First-principles data

When the aqueous cleavage of the Hf-O bond of Hf(OH)3-OHf(OH)3 (a cluster model of HfO2) by F⁻ (no further explicit waters, etchant at 1 mol/L, an alternative to the lowest path found, a path on which the metal first binds the new group) is calculated with ωB97M-V/SMD//B3LYP-D4 (remark: this method missed its lab check; the metal has fewer neighbors than in many solids, so may react far more easily than its film; the metal may hold too few waters; with so few waters the separated reactants lie too high, so the etchant seems too reactive; ωB97M-V's barriers on metals are below measured ones; forms with a further bridge, which can be much lower, were left out), the Gibbs free energy barrier at 25 °C (largest rise from the reactants or any preceding minimum) is 115.3 kJ mol⁻¹.
When the aqueous cleavage of the Si-H bond of Si(OSiH3)2(SiH3)-H (a cluster model of silicon's native oxide) by HF2⁻ (3 further explicit waters, etchant at 1 mol/L, associative path) is calculated with r2SCAN-D4/SMD//B3LYP-D4 (remark: this method missed its lab check; a lower path may exist), the Gibbs free energy barrier at 25 °C (largest rise from the reactants or any preceding minimum) is 100.3 kJ mol⁻¹ and the log₁₀(k_TST/s⁻¹) per bond (25 °C, [etchant] = 1 M) is -4.8.
When H2SO4-assisted hydrolysis of the Si–O bond in Si(CH3)(OH)2-OSiH3 (a low-k organosilicate cluster model) in aqueous solution (associative reaction path, 1 M etchant as a preformed complex, 3 added explicit waters) is calculated with PBE0-D3(BJ)/SMD//B3LYP-D4 (remark: this method missed its lab check), the Gibbs free energy barrier at 25 °C (largest rise from the reactants or any preceding minimum) is 81.4 kJ mol⁻¹ and the log10(k_Eyring/s⁻¹) per bond at 25 °C with 1 mol/L pre-associated etchant is -1.5.
When Zr–N bond scission by HCl(aq) in the Zr(OH)3-NHZr(OH)3 cluster model of an oxidized Zr nitride surface (reactants plus 3 explicit H2O, preformed etchant complex conc. 1 M, incoming group attaches to the metal first) is calculated with r2SCAN-D4/SMD//B3LYP-D4 (remark: this method missed its lab check; rough, as its top isn't a saddle; the metal has fewer neighbors than in many solids, so may react far more easily than its film; the metal may hold too few waters; ωB97M-V's barriers on metals are below measured ones; forms with a further bridge, which can be much lower, were left out), the Gibbs free energy barrier at 25 °C (largest rise from the reactants or any preceding minimum) is 60.1 kJ mol⁻¹ and the log10(k_Eyring/s⁻¹) per bond at 25 °C with 1 mol/L pre-associated etchant is 2.3.
When the aqueous oxidation of the Si-H bond of Si-H at a corner of a ten-atom cage cut from silicon and capped with H, as on a (111) face (a cluster model of silicon) by peracetic acid (3 further explicit waters, etchant at 1 mol/L, one-step oxidation) is calculated with r2SCAN-D4/SMD//B3LYP-D4 (remark: this method missed its lab check; B3LYP-D4 and ωB97M-V disagree, so the saddle may be misplaced), the Gibbs free energy barrier at 25 °C (largest rise from the reactants or any preceding minimum) is 70.3 kJ mol⁻¹ and the log₁₀(k_TST/s⁻¹) per bond (25 °C, [etchant] = 1 M) is 0.5.
We ran DLPNO-CCSD(T)/CBS//B3LYP-D4 plus ωB97M-V/SMD solvation on Si–O bond cleavage in Si(OH)3-OPO(OH)2 (a cluster model of phosphosilicate glass) by HF in aqueous solution (3 extra explicit H2O, [etchant] = 1 M, associative pathway) (remark: this method missed its lab check) and found that its Gibbs free energy barrier at 25 °C (largest rise from the reactants or any preceding minimum) is 36.7 kJ mol⁻¹ and its log₁₀(k_TST/s⁻¹) per bond (25 °C, [etchant] = 1 M) is 6.4.
We ran ωB97M-V/C-PCM//B3LYP-D4 on the aqueous cleavage of the Si-N bond of Si(CH3)(OH)2-NHSiH3 (a cluster model of SiCN) by OH⁻ (3 further explicit waters, etchant at 1 mol/L, an alternative to the lowest path found, associative path) (remark: this method missed its lab check; ωB97M-V's Si-N barriers are far below those from measured etch rates) and found that its Gibbs free energy barrier at 25 °C (largest rise from the reactants or any preceding minimum) is 68.6 kJ mol⁻¹.
When H3O⁺-assisted In–As bond oxidation by H2O2 in aqueous solution for the In(OH)2(H2O)-AsH2 cluster model of InAs (3 further explicit waters, etchant at 1 mol/L, its parts already together, an alternative to the lowest path found, multistep oxidation) is calculated with ωB97M-V/SMD//B3LYP-D4 (remark: this method missed its lab check; the vibrations don't confirm a saddle; probably too high, as this functional overestimates saddles with a long O-O bond; the metal has fewer neighbors than in many solids, so may react far more easily than its film; the metal may hold too few waters; ωB97M-V's barriers on metals are below measured ones), the Gibbs free energy barrier at 25 °C (largest rise from the reactants or any preceding minimum) is 128.0 kJ mol⁻¹.
When the aqueous cleavage of the Zn-O bond of Zn(OH)(H2O)2-OSn(OH)3 (a cluster model of an oxide of In, Ga, Zn or Sn, such as IGZO or ITO) by oxalic acid (3 extra explicit H2O, [etchant] = 1 M, incoming ligand coordinates to the metal first) is calculated with r2SCAN-D4/SMD//B3LYP-D4 (remark: this method missed its lab check; the vibrations don't confirm a saddle; the metal has fewer neighbors than in many solids, so may react far more easily than its film; the metal may hold too few waters; ωB97M-V's barriers on metals are below measured ones; forms with a further bridge, which can be much lower, were left out), the Gibbs free energy barrier at 25 °C (largest rise from the reactants or any preceding minimum) is 47.8 kJ mol⁻¹ and the log₁₀(k_TST/s⁻¹) per bond (25 °C, [etchant] = 1 M) is 4.4.
When the aqueous cleavage of the Ge-Ge bond of Ge(SiH3)2(OH)-GeH3 (a cluster model of SiGe) by water (3 further explicit waters, in pure water, associative path) is calculated with PBE0-D3(BJ)/SMD//B3LYP-D4 (remark: this method missed its lab check; ωB97M-V's barriers for Ge and SiGe are far above those from measured etch rates), the Gibbs free energy barrier at 25 °C (largest rise from the reactants or any preceding minimum) is 141.4 kJ mol⁻¹ and the log₁₀(k_TST/s⁻¹) per bond (pure H₂O, 25 °C) is -12.0.
When the aqueous oxidation of the Si-Ge bond of SiH2(GeH3)-GeH3 (a cluster model of SiGe) by H2O2 (3 further explicit waters, etchant at 1 mol/L, an alternative to the lowest path found, one-step oxidation) is calculated with ωB97M-V/C-PCM//B3LYP-D4 (remark: this method missed its lab check; ωB97M-V's barriers for Ge and SiGe are far above those from measured etch rates), the Gibbs free energy barrier at 25 °C (largest rise from the reactants or any preceding minimum) is 146.1 kJ mol⁻¹.
We ran PBE0-D3(BJ)/SMD//B3LYP-D4 on the aqueous cleavage of the Si-O bond of Si(CH=CH2)(OH)2-OSiH3 (a cluster model of a low-k film or a silane's monolayer) by H3PO4 (3 extra explicit H2O, [etchant] = 1 M, second alternative to the lowest path found, associative) (remark: this method missed its lab check) and found that its Gibbs free energy barrier at 25 °C (largest rise from the reactants or any preceding minimum) is 86.2 kJ mol⁻¹.
When the aqueous Si(OH)3-Cl + HF reaction (Si-Cl cleavage) (3 additional explicit H₂O, etchant at 1 mol L⁻¹, alternative pathway (associative) rather than the lowest found) is calculated with LC-ωPBE-D3(BJ)/SMD//B3LYP-D4 (remark: this method missed its lab check), the Gibbs free energy barrier at 25 °C (largest rise from the reactants or any preceding minimum) is 52.2 kJ mol⁻¹.
We ran ωB97M-V/C-PCM//B3LYP-D4 on the aqueous cleavage of the Si-Cl bond of Si(OSiH3)(OH)2-Cl (a cluster model of SiO2 with leftover Cl) by HF2⁻ (3 further explicit waters, etchant at 1 mol/L, associative path) (remark: this method missed its lab check) and found that its Gibbs free energy barrier at 25 °C (largest rise from the reactants or any preceding minimum) is 25.1 kJ mol⁻¹ and its log₁₀(k_TST/s⁻¹) per bond (25 °C, [etchant] = 1 M) is 8.4.
When the aqueous cleavage of the Si-Si bond of Si(SiH3)2(OH)-SiH3 (a cluster model of silicon) by OH⁻ (1 further explicit water, etchant at 1 mol/L, associative path) is calculated with ωB97M-V/SMD//B3LYP-D4 (remark: this method missed its lab check; with so few waters the separated reactants lie too high, so the etchant seems too reactive), the Gibbs free energy barrier at 25 °C (largest rise from the reactants or any preceding minimum) is 55.9 kJ mol⁻¹, the log₁₀(k_TST/s⁻¹) per bond (25 °C, [etchant] = 1 M) is 3.0 and the log10 of the bimolecular Eyring rate constant per bond (L mol⁻¹ s⁻¹, 25 °C, dilute limit) is 9.4.
When H3O⁺-mediated Si–N bond hydrolysis in Si(NH2)3–NHSi(CH3)3 (SiCN cluster model) in aqueous solution (3 additional explicit H₂O, etchant at 1 mol L⁻¹, alternative pathway (associative) rather than the lowest found) is calculated with LC-ωPBE-D3(BJ)/SMD//B3LYP-D4 (remark: this method missed its lab check; the vibrations don't confirm a saddle; ωB97M-V's Si-N barriers are far below those from measured etch rates), the Gibbs free energy barrier at 25 °C (largest rise from the reactants or any preceding minimum) is 31.8 kJ mol⁻¹.
We ran PBE0-D3(BJ)/SMD//B3LYP-D4 on the aqueous cleavage of the Sn-O bond of Sn(OH)3-OGa(OH)2(H2O) (a cluster model of an oxide of In, Ga, Zn or Sn, such as IGZO or ITO) by HCl (3 additional H2O treated explicitly, pre-associated etchant at 1 mol dm⁻³, initial addition of the new group to the metal as an alternative to the lowest route found) (remark: this method missed its lab check; the metal has fewer neighbors than in many solids, so may react far more easily than its film; the metal may hold too few waters; ωB97M-V's barriers on metals are below measured ones; forms with a further bridge, which can be much lower, were left out) and found that its Gibbs free energy barrier at 25 °C (largest rise from the reactants or any preceding minimum) is 43.5 kJ mol⁻¹.
We ran DLPNO-CCSD(T)/CBS//B3LYP-D4 plus ωB97M-V/SMD solvation on the splitting of the silicon model compound Si(OH)3-SiH3 at the Si-Si bond by HF in water (1 further explicit water, etchant at 1 mol/L, an alternative to the lowest path found, associative path) (remark: this method missed its lab check) and found that its Gibbs free energy barrier at 25 °C (largest rise from the reactants or any preceding minimum) is 109.3 kJ mol⁻¹.
When Si–Si bond rupture in aqueous medium with HF2⁻ as the etching species (silicon represented by the cluster Si(OH)3–SiH3) (1 further explicit water, etchant at 1 mol/L, associative path) is calculated with ωB97M-V/C-PCM//B3LYP-D4 (remark: this method missed its lab check; with so few waters the separated reactants lie too high, so the etchant seems too reactive), the Gibbs free energy barrier at 25 °C (largest rise from the reactants or any preceding minimum) is 44.3 kJ mol⁻¹ and the log₁₀(k_TST/s⁻¹) per bond (25 °C, [etchant] = 1 M) is 5.0.
When Si-C bond breaking by HF in the water-solvated Si(CH3)3-CH3 cluster model of a low-permittivity organosilicate (3 additional explicit water molecules, 1 M etchant, direct pathway without adduct formation) is calculated with ωB97M-V/SMD//B3LYP-D4 (remark: this method missed its lab check), the Gibbs free energy barrier at 25 °C (largest rise from the reactants or any preceding minimum) is 161.2 kJ mol⁻¹, the log₁₀(k_TST/s⁻¹) per bond (25 °C, [etchant] = 1 M) is -15.4 and the log10 of the bimolecular Eyring rate constant per bond (L mol⁻¹ s⁻¹, 25 °C, dilute limit) is -15.4.
We ran ωB97M-V/C-PCM//B3LYP-D4 on Si–Si bond rupture in aqueous medium with NH2O⁻ as the etching species (silicon represented by the cluster Si(SiH3)2(OH)–SiH3) (3 extra explicit H2O, [etchant] = 1 M, associative pathway) (remark: this method missed its lab check) and found that its Gibbs free energy barrier at 25 °C (largest rise from the reactants or any preceding minimum) is 35.2 kJ mol⁻¹ and its log₁₀(k_TST/s⁻¹) per bond (25 °C, [etchant] = 1 M) is 6.6.
We ran r2SCAN-D4/SMD//B3LYP-D4 on the aqueous cleavage of the Si-N bond of Si(NH2)2F-NHSiH3 (a cluster model of silicon nitride) by HF (1 further explicit water, etchant at 1 mol/L, associative path) (remark: this method missed its lab check; probably overstates the barrier, as another protonated group would leave first; ωB97M-V's Si-N barriers are far below those from measured etch rates) and found that its Gibbs free energy barrier at 25 °C (largest rise from the reactants or any preceding minimum) is 70.3 kJ mol⁻¹ and its log₁₀(k_TST/s⁻¹) per bond (25 °C, [etchant] = 1 M) is 0.5.
When the reaction in which aqueous H2O2 retains its O–O bond while splitting the Ge–N bond of a Ge(OH)3-NHGe(OH)3 cluster mimicking an oxidized germanium nitride surface (3 additional explicit H₂O, etchant at 1 mol L⁻¹, alternative pathway (associative) rather than the lowest found) is calculated with r2SCAN-D4/SMD//B3LYP-D4 (remark: this method missed its lab check), the Gibbs free energy barrier at 25 °C (largest rise from the reactants or any preceding minimum) is 33.2 kJ mol⁻¹.
When the aqueous etch step in which the Si-O bond of the Hf-silicate cluster Si(OH)3-OHf(OH)3 is acid-hydrolyzed with H3O⁺ (3 extra explicit H2O, [etchant] = 1 M, associative pathway) is calculated with LC-ωPBE-D3(BJ)/SMD//B3LYP-D4 (remark: this method missed its lab check; the metal has fewer neighbors than in many solids, so may react far more easily than its film; the metal may hold too few waters; forms with a further bridge, which can be much lower, were left out), the Gibbs free energy barrier at 25 °C (largest rise from the reactants or any preceding minimum) is 72.8 kJ mol⁻¹ and the log₁₀(k_TST/s⁻¹) per bond (25 °C, [etchant] = 1 M) is 0.0.